Relaxed structures from a DFT study of a regular Zr-O bond near the interface of amorphous ZrO2 on amorphous Al2O3

They can include metastable forms and reference structures, such as a clean host or a free molecule. Learned potentials proposed many of the starting structures, and made any amorphous part.

A reaction's end (Al52H2O158Zr40), relaxed in HSE06:
252
Lattice="11 0 0 0 11 0 0 0 23.5601" pbc="T T T"
O 0.702 4.498 0.143
Al 3.286 7.125 0.075
Zr 0.024 6.541 0.168
Zr 4.616 2.236 0.434
Zr 1.1 9.454 0.381
O 9.601 3.078 0.512
O 3.735 5.402 0.546
O 7.119 7.241 0.497
O 2.289 0.142 0.578
Zr 8.112 1.798 0.804
Zr 8.05 8.882 1.048
Zr 4.465 9.976 1.029
O 10.091 8.259 1.062
O 1.658 7.551 1.255
O 4.37 7.754 1.418
O 8.553 10.941 1.413
O 7.422 4.973 1.602
O 0.841 1.932 1.673
O 6.301 9.777 1.715
Zr 5.336 5.758 1.895
O 4.362 1.053 1.993
O 4.988 3.656 2.009
O 10.228 5.833 2.106
Zr 10.985 3.799 2.163
O 0.749 9.794 2.373
O 6.969 1.641 2.599
O 3.312 9.855 2.677
Zr 2.053 0.57 2.762
O 1.594 4.31 3.072
Zr 10.66 8.027 3.068
O 8.487 8.939 3.106
Zr 2.983 7.911 3.22
Zr 7.4 10.777 3.344
Zr 8.275 5.324 3.411
O 3.933 6.123 3.367
O 6.654 6.685 3.372
Zr 5.157 2.389 3.612
O 9.464 3.562 3.556
O 1.281 7.035 3.875
O 3.266 1.589 4.097
O 6.944 3.937 4.234
O 8.978 0.64 4.296
O 9.401 6.942 4.376
O 0.953 0.701 4.458
O 6.123 9.64 4.481
Zr 2.641 4.989 4.588
O 4.396 3.923 4.704
Zr 7.472 7.95 4.866
O 10.958 8.937 4.946
Zr 8.324 2.474 5.029
O 3.485 8.414 5.095
O 6.407 1.531 5.183
O 1.797 3.403 5.622
Zr 10.401 10.782 5.559
O 7.537 5.991 5.713
O 8.596 9.471 5.745
Zr 2.303 1.411 5.951
Zr 5.831 4.773 5.997
Zr 10.907 7.136 6.086
Zr 4.766 9.47 6.139
O 1.626 5.936 6.165
O 4.111 0.432 6.298
O 10.034 1.912 6.279
O 10.238 5.144 6.255
O 4.187 5.935 6.478
O 6.472 8.333 6.625
O 7.78 3.466 6.7
O 1.256 10.878 6.777
O 4.897 3.293 7.2
Zr 0.778 4.139 7.215
Zr 5.731 1.433 7.433
O 1.133 8.111 7.445
Zr 8.545 5.228 7.52
O 7.772 0.82 7.588
Zr 7.773 9.708 7.558
Zr 2.897 6.914 7.685
O 9.511 7.198 7.673
O 9.917 10.463 7.652
O 1.657 2.35 7.882
O 5.804 10.375 7.909
O 6.469 5.288 7.967
O 3.772 8.76 7.96
Zr 9.562 1.636 8.24
O 10.069 3.74 8.411
O 1.586 5.463 8.543
Zr 0.772 9.877 8.46
O 4.008 1.01 8.91
Zr 5.137 4.246 9.035
O 6.174 2.43 9.216
O 8.22 8.988 9.381
O 0.097 0.855 9.506
O 4.12 6.081 9.46
Zr 4.328 10.061 9.547
O 8.615 5.558 9.563
H 9.015 10.748 9.668
Zr 2.262 1.788 9.774
O 3.255 3.651 9.78
O 2.208 10.427 9.812
H 8.613 0.345 9.911
Zr 9.483 7.405 9.903
O 0.023 8.761 10.038
O 8.949 2.253 10.119
O 5.752 8.538 10.219
O 2.288 7.415 10.307
Zr 2.174 5.334 10.481
Zr 9.635 4.081 10.634
O 5.899 10.982 10.648
O 0.864 3.745 10.658
Zr 5.611 1.906 11.1
O 5.632 4.053 11.068
O 10.655 6.075 11.11
Zr 4.47 7.299 11.12
Zr 7.301 9.597 11.193
Zr 10.223 0.881 11.463
O 3.708 1.588 11.455
O 3.654 9.141 11.466
O 8.505 7.883 11.621
Zr 1.56 8.958 11.573
O 1.302 1.456 11.764
O 8.244 0.327 11.974
O 8.275 4.486 12.152
O 3.259 5.924 12.212
O 6.196 6.577 12.195
O 10.2 2.749 12.259
Al 6.553 4.846 12.276
O 10.97 10.141 12.288
Al 0.906 3.193 12.378
Al 2.743 1.226 12.923
O 6.47 2.104 12.923
Al 10.792 6.29 12.88
O 1.146 7.475 13.024
Al 7.579 7.356 13.117
O 6.949 9.105 13.144
O 0.698 4.796 13.232
O 2.115 10.479 13.415
Al 8.121 1.341 13.516
O 2.228 2.902 13.559
O 9.127 6.328 13.702
O 4.247 0.651 13.835
O 9.844 0.771 13.85
Al 2.76 6.594 13.817
O 6.636 4.643 14.039
Al 8.422 4.567 14.134
O 3.566 8.193 14.14
Al 0.329 10.692 14.067
Al 5.631 1.536 14.4
O 8.652 2.833 14.448
Al 3.585 10.021 14.436
O 7.033 0.465 14.71
O 4.399 5.881 14.665
Al 6.857 9.692 14.826
Al 1.526 4.08 14.855
O 6.792 7.342 14.899
O 0.854 1.2 15.101
Al 10.222 2.128 15.095
Al 4.92 7.548 15.188
Al 5.418 4.63 15.299
O 1.962 5.824 15.26
O 5.189 9.501 15.431
O 10.812 9.646 15.396
O 5.231 2.835 15.546
O 10.828 3.834 15.498
O 8.23 9.184 15.82
O 8.427 5.214 15.972
O 3.058 10.785 15.96
Al 8.206 7.315 16.085
Al 2.189 1.329 16.235
O 2.387 3.183 16.182
O 9.978 7.086 16.391
O 9.613 1.222 16.493
Al 9.319 10.422 16.538
Al 10.23 5.187 16.616
Al 0.053 8.462 16.685
O 4.337 7.373 16.852
Al 2.237 6.239 17
O 5.845 4.886 17.059
Al 4.346 10.311 17.177
Al 5.489 2.429 17.318
O 1.619 7.913 17.342
O 5.271 0.758 17.422
O 7.235 2.852 17.531
Al 7.633 4.658 17.505
O 0.699 5.496 17.549
Al 8.488 1.653 17.746
O 7.357 7.159 17.673
O 10.349 9.706 17.812
O 8.015 10.972 17.812
O 2.459 1.535 17.943
Al 2.517 3.377 17.973
Al 5.619 7.634 18.001
O 9.563 4.367 18.112
O 3.174 5.176 18.076
O 5.546 9.36 18.196
O 2.973 10.062 18.396
O 4.386 3.168 18.584
Al 4.885 4.985 18.628
Al 2.124 8.65 18.88
Al 6.9 10.224 18.906
O 1.143 3.537 19.145
Al 0.123 5.039 19.227
O 7.593 5.108 19.247
O 9.097 2.051 19.32
Al 2.662 0.496 19.447
O 5.301 6.586 19.356
Al 10.676 10.372 19.424
Al 7.998 6.942 19.455
O 9.727 6.826 19.671
O 7.661 8.83 19.701
O 0.838 0.623 19.753
Al 8.786 3.828 19.773
O 0.66 8.972 19.837
O 1.111 6.222 20.176
O 3.026 7.911 20.174
O 6.675 0.411 20.277
Al 0.977 2.299 20.396
O 2.729 1.991 20.469
O 5.314 4.434 20.45
Al 3.951 3.211 20.578
Al 10.998 7.535 20.607
O 9.428 10.786 20.572
Al 8.231 1.274 20.713
O 10.228 4.216 20.742
O 3.723 10.623 20.759
O 7.799 3.032 21.049
Al 2.678 6.299 21.012
Al 5.699 6.075 21.174
O 7.246 6.949 21.17
Al 5.244 0.277 21.442
O 2.96 4.516 21.352
Al 7.226 8.684 21.405
Al 3.943 8.871 21.385
O 5.037 2.221 21.596
O 5.641 9.357 21.695
Al 6.346 3.457 21.843
O 4.303 6.945 21.936
O 0.427 2.397 22.104
O 0.047 8.041 22.312
Al 9.495 10.629 22.321
O 8.434 1.012 22.488
Al 10.323 3.842 22.553
O 6.365 5.063 22.592
O 8.377 9.291 22.596
O 1.935 6.337 22.666
O 9.397 5.485 22.953
O 3.099 8.922 23.048
Al 2.471 4.538 23.12
O 0.026 10.934 23.084
O 5.058 0.347 23.219
Al 1.246 1.531 23.503
O 6.551 2.692 23.506
O 2.744 2.768 23.452
Al 7.729 5.683 23.529

A reaction's end (Al52H2O158Zr40), relaxed in HSE06:
252
Lattice="11 0 0 0 11 0 0 0 23.5601" pbc="T T T"
O 0.697 4.499 0.144
Al 3.277 7.126 0.084
Zr 0.015 6.543 0.166
Zr 4.616 2.233 0.428
Zr 1.091 9.452 0.388
O 9.599 3.08 0.514
O 3.725 5.401 0.549
O 7.112 7.257 0.495
O 2.282 0.137 0.581
Zr 8.11 1.787 0.802
Zr 4.463 9.974 1.043
O 10.086 8.26 1.059
Zr 8.041 8.905 1.061
O 1.65 7.545 1.266
O 4.363 7.748 1.429
O 8.561 10.936 1.402
O 7.41 4.982 1.6
O 0.84 1.932 1.671
O 6.294 9.796 1.736
Zr 5.322 5.753 1.897
O 4.335 1.05 1.99
O 4.978 3.649 2.005
O 10.224 5.837 2.105
Zr 10.981 3.795 2.154
O 0.743 9.784 2.381
O 6.942 1.622 2.545
O 3.304 9.843 2.688
Zr 2.058 0.568 2.758
O 1.586 4.296 3.081
Zr 10.64 8.013 3.061
O 8.475 8.928 3.109
Zr 2.965 7.899 3.231
Zr 8.261 5.312 3.41
O 3.917 6.11 3.374
O 6.632 6.669 3.379
Zr 7.377 10.79 3.398
O 9.455 3.563 3.544
Zr 5.163 2.369 3.596
O 1.258 7.024 3.893
O 3.27 1.573 4.102
O 9.034 0.657 4.213
O 6.925 3.902 4.223
O 9.391 6.92 4.376
O 0.959 0.69 4.456
O 6.075 9.588 4.463
Zr 2.641 4.96 4.595
O 4.393 3.896 4.708
Zr 7.457 7.938 4.849
Zr 8.322 2.453 4.991
O 10.928 8.911 4.955
O 6.483 1.403 5.051
O 3.451 8.388 5.115
Zr 10.394 10.767 5.521
O 1.794 3.377 5.634
O 7.54 5.953 5.692
O 8.534 9.541 5.681
Zr 2.307 1.386 5.949
Zr 5.825 4.755 5.992
Zr 10.922 7.096 6.061
Zr 4.755 9.441 6.135
O 1.636 5.906 6.177
O 4.119 0.417 6.298
O 10.004 1.852 6.276
O 10.256 5.082 6.266
O 4.19 5.908 6.496
O 6.462 8.303 6.603
O 7.798 3.428 6.678
O 1.245 10.858 6.773
O 4.931 3.256 7.195
Zr 0.795 4.109 7.243
O 1.125 8.089 7.441
Zr 5.669 1.384 7.532
Zr 8.548 5.193 7.491
Zr 7.753 9.701 7.533
O 9.516 7.167 7.614
O 9.896 10.442 7.63
O 7.717 0.797 7.662
Zr 2.89 6.897 7.697
O 1.673 2.32 7.881
O 5.775 10.321 7.921
O 6.483 5.256 7.951
O 3.757 8.732 7.978
Zr 9.54 1.558 8.203
Zr 0.745 9.851 8.445
O 10.088 3.661 8.468
O 1.605 5.431 8.563
O 3.977 0.966 8.907
Zr 5.157 4.232 9.04
O 6.095 2.394 9.283
O 8.142 8.874 9.273
O 0.068 0.902 9.501
O 8.62 5.546 9.523
O 4.155 6.058 9.479
Zr 4.32 10.033 9.572
Zr 2.209 1.752 9.784
O 3.288 3.606 9.768
O 2.167 10.412 9.812
Zr 9.456 7.406 9.852
O 8.683 2.314 9.993
O 0.033 8.714 10.03
O 5.766 8.573 10.243
H 9.076 10.653 10.202
O 2.298 7.373 10.299
Zr 2.256 5.287 10.493
H 8.153 1.76 10.585
Zr 9.686 4.139 10.634
O 5.877 0.012 10.671
O 0.912 3.732 10.677
O 5.635 4.071 11.082
O 10.6 6.041 11.111
Zr 4.531 7.305 11.117
Zr 7.439 9.743 11.097
Zr 5.512 1.92 11.184
Zr 10.203 0.681 11.469
O 3.622 1.561 11.461
O 3.633 9.122 11.463
O 8.518 7.938 11.561
Zr 1.561 8.889 11.555
O 1.243 1.391 11.786
O 8.142 0.586 11.966
O 10.121 2.677 12.082
O 8.292 4.511 12.143
O 3.283 5.91 12.224
O 6.224 6.603 12.192
Al 6.57 4.863 12.285
Al 0.821 3.126 12.369
O 10.935 10.038 12.361
Al 2.683 1.205 12.944
Al 10.775 6.272 12.878
O 6.391 2.204 12.98
O 1.156 7.418 13.006
Al 7.603 7.443 13.067
O 7.068 9.209 13.095
O 0.57 4.724 13.246
O 2.095 10.472 13.437
Al 8.108 1.447 13.539
O 2.164 2.886 13.547
O 9.118 6.382 13.688
O 4.218 0.679 13.841
O 9.838 0.781 13.846
Al 2.794 6.591 13.825
Al 8.432 4.63 14.135
O 6.65 4.686 14.05
O 3.564 8.206 14.137
Al 0.32 10.684 14.1
Al 5.595 1.56 14.44
O 8.701 2.897 14.433
Al 3.582 10.03 14.437
O 7.032 0.528 14.717
O 4.411 5.915 14.676
Al 6.883 9.742 14.785
Al 1.499 4.062 14.85
O 6.803 7.406 14.859
O 0.846 1.192 15.126
Al 10.228 2.131 15.121
O 1.956 5.806 15.238
Al 4.942 7.592 15.178
Al 5.428 4.663 15.305
O 5.207 9.536 15.384
O 10.803 9.653 15.426
O 5.214 2.879 15.562
O 10.835 3.821 15.557
O 8.222 9.22 15.824
O 8.43 5.239 15.97
O 3.052 10.777 15.967
Al 8.204 7.352 16.069
Al 2.193 1.325 16.246
O 2.389 3.177 16.174
O 9.973 7.101 16.392
O 9.592 1.231 16.499
Al 10.222 5.198 16.626
Al 9.312 10.434 16.559
Al 0.046 8.47 16.707
O 4.366 7.428 16.841
Al 2.214 6.237 16.984
O 5.851 4.918 17.065
Al 4.35 10.321 17.177
Al 5.482 2.456 17.32
O 1.623 7.918 17.339
O 5.256 0.786 17.373
O 7.229 2.874 17.534
Al 7.634 4.683 17.508
O 0.688 5.514 17.555
O 7.367 7.178 17.667
Al 8.474 1.668 17.755
O 10.338 9.711 17.832
O 8.012 10.986 17.832
O 2.459 1.541 17.952
Al 2.517 3.384 17.966
O 3.175 5.192 18.049
Al 5.634 7.659 18.002
O 9.553 4.382 18.118
O 5.559 9.389 18.197
O 2.981 10.07 18.403
O 4.379 3.187 18.585
Al 4.88 5.008 18.626
Al 2.134 8.654 18.879
Al 6.916 10.224 18.928
O 1.145 3.55 19.142
Al 0.12 5.051 19.234
O 9.095 2.065 19.324
O 7.59 5.125 19.252
O 5.303 6.607 19.354
Al 10.68 10.379 19.437
Al 2.661 0.501 19.456
Al 8.003 6.95 19.46
O 9.733 6.833 19.673
O 7.664 8.828 19.715
O 0.838 0.633 19.758
Al 8.781 3.841 19.777
O 0.669 8.979 19.837
O 1.115 6.23 20.179
O 3.028 7.916 20.179
O 6.673 0.42 20.282
Al 0.978 2.311 20.395
O 5.309 4.448 20.447
O 2.728 2.001 20.471
Al 3.95 3.221 20.578
Al 0.004 7.545 20.609
O 9.426 10.793 20.575
Al 8.231 1.284 20.715
O 10.228 4.224 20.744
O 3.719 10.628 20.769
Al 2.677 6.306 21.021
O 7.796 3.044 21.05
Al 5.697 6.083 21.176
O 7.249 6.947 21.178
Al 5.243 0.28 21.447
O 2.956 4.522 21.354
Al 7.226 8.679 21.422
Al 3.94 8.875 21.394
O 5.035 2.228 21.595
O 5.641 9.359 21.693
Al 6.344 3.464 21.849
O 4.3 6.948 21.942
O 0.423 2.402 22.103
O 0.048 8.048 22.314
Al 9.491 10.633 22.325
O 8.431 1.017 22.484
Al 10.316 3.843 22.555
O 6.355 5.07 22.596
O 8.378 9.294 22.6
O 1.929 6.34 22.671
O 9.389 5.488 22.955
Al 2.465 4.536 23.121
O 3.095 8.92 23.057
O 0.026 10.938 23.082
O 5.055 0.344 23.223
O 2.742 2.766 23.448
Al 1.24 1.527 23.5
O 6.548 2.693 23.501
Al 7.719 5.699 23.528
